Computed values

At the HSE06 on r2SCAN geometries level, an H atom (of a hydroxyl; nearest O at 0.977 and 1.93 Å; its O has In at 2.19 Å (which has 6 O), In at 2.26 Å (7 O), In at 2.26 Å (5 O)) at interstitial H (charge -1; as a hydroxyl; nearest metals In at 2.4 Å, Ga at 2.6 Å, In at 2.6 Å, In at 2.7 Å and In at 2.8 Å) in amorphous ternary oxide containing indium and gallium in a mole ratio of 3 to 1 (remark: such values missed their lab check, which had only other elements; a learned potential made the glass; it may ionize in a larger cell; metals trap two of the electrons, and in HSE06 such forms are almost never as stable as charge +1) shows a quadrupole coupling C_Q of ²H of 0.260 MHz and a field-gradient asymmetry η of 0.04.
At the DFT-r2SCAN level, an H atom (of a hydroxyl; nearest O at 0.993 and 1.70 Å; its O has Ga at 2.06 Å (which has 5 O), In at 2.12 Å (5 O)) at interstitial H (charge -1; as a hydroxyl; nearest metals Ga at 2.4 Å, In at 2.4 Å, Ga at 2.5 Å, Zn at 2.6 Å and Ga at 2.7 Å) in a-In–Ga–Zn–O with cation ratio In:Ga:Zn = 1:4:1 (remark: such values missed their lab check, which had only other elements; a learned potential made the glass; metals trap two of the electrons, and in HSE06 such forms are almost never as stable as charge +1) shows a quadrupole coupling C_Q of ²H of 0.201 MHz and a field-gradient asymmetry η of 0.15.